Q: What does SevenNet-l3i5 (machine-learned potential) give for hexagonal ScV2N2Br [P-6m2]?
A: The volume is 13.8 Å³/atom.